diamond-cubic Ge, P on a lattice site neighboring Sb on a lattice site (PGe–SbGe), spin magnetic moments of 1 and 0 μB in charge states +1 and 0, respectively
functional: HISS
remark: one charge is never the lowest (negative U); it has rearranged away from the named sites; the pair isn't bound at some charges; such values missed their lab check
E_rel (q = +1, from the q = 0 geometry): 0.78 eV

single Al adatom on Al(111) with 25% of the surface-layer atoms replaced by Cr
functional: transition-state theory on r²SCAN+rVV10 with PBEsol's prefactor
remark: not checked against measurements; the added element's arrangement is assumed; the prefactor is assumed, and may be tenfold off
exchange frequency per pathway with a surface atom at 25 °C: 3.5 s⁻¹
exchange frequency per pathway with a surface atom at 100 °C: 690 s⁻¹
exchange frequency per pathway with a surface atom at 250 °C: 280000 s⁻¹
exchange frequency per pathway with a surface atom at 400 °C: 7.9e+06 s⁻¹

bond-cleaving attack of HF, accompanied by H₃PO₄, on the Si–N bond of the Si3N4 cluster model SiH(OH)₂-NHSiH₃ in water, 3 extra explicit H2O, [preassociated etchant] = 1 M, associative mechanism
functional: r²SCAN-D4/SMD//B3LYP-D4
remark: this method missed its lab check; the change with temperature is unreliable; ωB97M-V's Si-N barriers are far below those from measured etch rates
log10 of the pseudo-first-order Eyring rate constant per bond in s⁻¹ at 80 °C and 1 mol/L preassociated etchant: 6.6
log10 of the pseudo-first-order Eyring rate constant per bond in s⁻¹ at 160 °C and 1 mol/L preassociated etchant: 5.8

interstitial H near the Si₃N₄/Si(111) interface, 0.6 Å from interface 1 in a-Si₃N₄, bonded to 1 N for q = +1 and to 1 Si for q = -1
functional: HISS
remark: one site in one model; its rebonding leaves an atom further out short of a bond; its depth differs with its charge; the same calculation in HSE06 missed its lab check
effective correlation energy U for defect charge q = 0: -3.40 eV

the reaction N2H4* → 2 NH2* on Mo(110) precovered with 7.1 CO per nm², 1.12 nm² cell
functional: rev-vdW-DF2
remark: this method missed its lab check on clean surfaces' barriers
intrinsic activation energy of the surface step, from the adsorbed reactant: 0.66 eV
Ea,rev (from separately adsorbed products): 2.73 eV
change in transition-state energy from the clean surface, with both energies relative to the gas: -0.18 eV

ordered In₀.₂₅Al₀.₇₅As in P-43m, substitutional Ge on the Al site (GeAl), ordered alloy
functional: DD-RSH-CAM
remark: this method missed its lab check on levels
ZPL energy for hole capture by the 0 charge state: 1.78 eV
lattice reorganization energy λ (h⁺ capture, initial q = 0): 0.22 eV
mean energy of the phonons coupled to hole capture by a centre of charge 0: 28 meV
lower-bound Huang-Rhys factor for capture of a hole by the defect with charge 0: 7.8
crossing-point barrier for nonradiative multiphonon hole capture by the center in charge state 0: 2.83 eV
photoluminescence peak energy for radiative recombination of a valence-band hole with the defect in charge state 0: 1.56 eV

InN in P6₃mc, wurtzite-type, sheared along [2-1-10] on (0001) with the remaining stresses relaxed to zero
functional: r²SCAN
energy increase ΔE relative to the unsheared crystal at 21% shear strain: 99.2 meV per atom
energy increase ΔE relative to the unsheared crystal at 24.5% shear strain: 130.2 meV per atom
energy increase ΔE relative to the unsheared crystal at 28% shear strain: 162.5 meV per atom
energy increase ΔE relative to the unsheared crystal at 29.8% shear strain: 178.6 meV per atom
energy increase ΔE relative to the unsheared crystal at 31.5% shear strain: 194.3 meV per atom

V_O near the orthorhombic HfO₂(100)/amorphous Al₂O₃ interface, distance to interface 2 = 0.1 Å, in a-Al₂O₃, nearest neighbors 2 × Al, 2 × Hf
functional: HSE
remark: one site in one model; a metastable level; a lower structure may be missing; this method missed its lab check
vertical level for charge +2 → +1 above the VBM of orthorhombic HfO₂: 5.90 eV
energy gained by relaxing the defect in charge state +1 from the geometry of charge state +2: 1.50 eV
vertical level for charge +1 → +2 above the VBM of orthorhombic HfO₂: 2.59 eV
energy gained by relaxing the defect in charge state +2 from the geometry of charge state +1: 1.81 eV
configuration coordinate displacement ΔQ for the +2/+1 transition: 3.5 amu^½ Å

first-order saddle point on the gas-phase protolysis pathway from WH₂Cl₃ + H₂ to WH₃Cl₂ + HCl, doublet PES
functional: ωB97X-D3(BJ)
imaginary-mode wavenumber (magnitude): 402 cm-1
tungsten–hydrogen interatomic distance for the additional bond joining the reactants: 2.08 Å
Mayer bond index of the additional W–H bond joining the two reactants: 0.17
total Hirshfeld charge of the reactant 1 fragment: -0.07 e
total spin population on the atoms of the first reactant: 1.00

amorphous Al2O3 on amorphous InGa3Zn2O8, O atom (bonded to 1 Ga at 1.95 Å, 1 W at 1.96 Å and 1 Zn at 2.00 Å; bonded to the added W; 1.6 Å into the amorphous InGa3Zn2O8 from the interface) at W on Ga's site with added H (charge +4; 2.5 Å into the amorphous InGa3Zn2O8 from the interface) in a stack
functional: PBEsol ΔSCF on HSE06 geometries
remark: atoms' shifts narrowly missed their lab check; one small model of the interface; includes a wider rearrangement of the stack; an unsure alignment; a lower structure may be missing
core-level shift (CLS) of O 1s from its mean binding energy inside the pristine (defect-free) amorphous InGa₃Zn₂O₈: 0.58 eV
initial-state O 1s CLS vs. the mean line of the defect-free a-InGa₃Zn₂O₈ interior: 0.64 eV
O 1s CLS, screening part (ref. mean line inside defect-free a-InGa₃Zn₂O₈): -0.06 eV

amorphous In-Ga-Zn-O (In:Ga:Zn = 1:2:1), Zn atom (bonded to 3 O and 1 H; to 4 O without the defect; 1.96 Å from the defect) at an O vacancy holding one H (charge -1; as H on metal; the missing O was bonded to 1 In, 1 Ga and 1 Zn; nearest metals Ga at 1.8 Å, Zn at 2.1 Å, In at 2.6 Å, Zn at 3.0 Å and Ga at 3.2 Å)
functional: HSE06 on r²SCAN geometries
remark: such values missed their lab check; a learned potential made the glass; it may ionize in a larger cell; metals trap two of the electrons, and in HSE06 such forms are almost never as stable as charge +1
⁶⁷Zn NMR quadrupolar coupling parameter C_Q: 33.8 MHz

CuAu-ordered Ga₀.₅Al₀.₅As in P-4m2, substitutional Ir on the Ga site (IrGa), ordered alloy
functional: DD-RSH-CAM
remark: spin-orbit coupling matters here, and is left out; less sure for a partly filled d or f shell
ε(+/0) − Ev: 0.65 eV
donor ionization energy (+/0): 1.36 eV
acceptor ionization energy (0/−): 1.02 eV
Ec − ε(0/−): 1.00 eV

nitrogen on the oxygen site near the interface of SiO₂ on polar-face GaN, 6.0 Å inside the a-SiO₂ layer, measured from interface 2 with the N-face (000-1) of GaN, site bonded to 2 Si atoms
functional: r²SCAN
remark: one site in one model; a lower electronic state wasn't relaxed; includes a wider rearrangement of the stack; not converged with the cell's size; the same calculation in HSE06 missed its lab check
Et − Ev (+3/+2), GaN: 0.18 eV

H at an interstitial site in a-SnO₂, 156-atom cell, configuration 5
functional: r²SCAN
remark: a learned potential made the glass; not checked against measurements; the RPA puts such levels lower in energy; the trap may ionise in a larger cell
+1/-1 transition level depth below the conduction band edge, from the global-minimum site of each charge state: -0.80 eV

MgCp2 adsorbed on hydroxylated α-Al2O3(0001), with 15.3 bridging OH per nm², undissociated, 0.73 molecules/nm²
functional: HSE06-D3//r²SCAN+rVV10
remark: not checked against measurements; partly dissociated, with a bond stretched by over 18%
energy of adsorption, negative when adsorption is favorable: -1.44 eV

2H polytype of MoTe₂ (P63/mmc) with rhenium replacing 12.5% of the molybdenum (1.6×10²¹ dopant atoms per cm³), bulk vdW solid, neutral dopant array, undoped-host lattice parameters from r2SCAN+rVV10, site point group mm2, SOC off
functional: TASK on r²SCAN+rVV10 geometries
remark: not checked against measurements; another form is close in energy, and other methods may prefer it
calculated VBM-referenced mean energy of the in-gap impurity band (IB) for majority spin: 0.58 eV
calculated lower edge of the majority-spin in-gap impurity band relative to the VBM: 0.31 eV
calculated top of the majority-spin in-gap impurity band relative to the VBM: 0.70 eV
filling fraction of the dopant-induced majority-spin band in the gap: 100 %
Re character of the majority-spin in-gap impurity band: 29 %
contribution of the atoms neighboring Re to the majority-spin in-gap impurity band: 13 %

inward migration of oxygen at the Ni/Si-terminated (010) surface of NiSi, b < a < c, 1.7 O/nm², surface to ≤ 2.15 Å subsurface, most stable sites
functional: BEEF-vdW + harmonic transition-state theory on rescaled rev-vdW-DF2 geometries and vibrations
remark: not checked against measurements; a whole plane shifted sideways, so it may depend on the slab's size; a lower route may have been missed; rough, as the saddle is mainly a motion of other atoms
rate constant at 200 °C expressed as log₁₀(k/s⁻¹): -24.4
rate constant at 300 °C expressed as log₁₀(k/s⁻¹): -17.9
rate constant at 400 °C expressed as log₁₀(k/s⁻¹): -13.3

wurtzite AlN, substitutional Hf on the Al site neighboring substitutional Zn on the Al site (HfAl–ZnAl), charge +1, spin 1/2, about Cs symmetry, nucleus: Al with 4 N at 1.87 to 1.90 Å, 1.9 Å from the atom with the most spin
functional: DD-PBE0 on HSE06 geometries
remark: the isotropic part lacks core polarization
²⁷Al isotropic hyperfine coupling constant: -24.5 MHz
²⁷Al anisotropic hyperfine constant b (A∥ = a + 2b): 1.09 MHz

Al on Zr's site in a stack of amorphous ZrO2 between TiN(001) electrodes with 5.2 more O per nm², 2.5 Å from the electrode's outer plane at interface 1, at a site bonded to 1 N + 6 O, 8.6×10¹³ per cm²
functional: LAK
remark: one site in one model
change in the electrode's Bader electron count caused by the defect: -0.40
qB(Al), the net Bader charge: 2.59 e

step NH₃* + F* -> NH₂* + HF* over Al-terminated D0₂₃ ZrAl₃(110)
functional: rev-vdW-DF2
remark: not checked against measurements
energy change of the surface reaction, each species adsorbed on its own: 1.01 eV

zinc-blende GaP, substitutional Au on the Ga site (AuGa), minimum-energy configuration at every charge state
functional: DD-r²SCAN
remark: the spin is unsure; not checked against measurements
acceptor ionization energy (0/−): 0.62 eV
pressure coefficient of the (0/-1) transition level relative to the valence band maximum: -1 meV/GPa
pressure coefficient of the depth of the (0/-1) charge transition level below the conduction band edge: -16 meV/GPa

ZrN in Fm-3m, under uniaxial compression along [110], all other stress components relaxed
functional: r²SCAN
remark: past the first instability in r2SCAN
compressive load per unit instantaneous area at 30% axial shortening: 158.2 GPa

hydroxylated monoclinic HfO2(-111), with 2.3 terminal OH and 2.3 bridging OH per nm², surface Hf atom (bonded to 6 O, and to N of the adsorbate; 1.5 Å below the adsorbate-free surface's top heavy atom; one of 2 alike) beside intact adsorbed Sn(NMe2)4, coverage 0.76 per nm²
functional: PBEsol ΔSCF on r²SCAN+rVV10 geometries
remark: its lab check passed, but had no case like this; its calibration, in a metal, may not carry over; at best metastable, as a reacted form is lower; less sure for a transition metal in a compound
Hf 4f7/2 core ionization energy (relative to the vacuum level of the surface with no adsorbate, calibrated using one experimental peak): 20.93 eV

monoclinic Ga₂O₃, substitutional Ir on the Ga site (IrGa), octahedral Ga site, neutral charge state, defect concentration 1 × 10²⁰ cm⁻³
functional: HSE06 (partly with r²SCAN force constants) + T-matrix and Boltzmann transport
remark: the same calculation in r2SCAN missed its lab check; the longest shear waves are probably too slow
average phonon-defect relaxation rate 1/τ at 1 THz, mass mismatch only: 0.29 ns⁻¹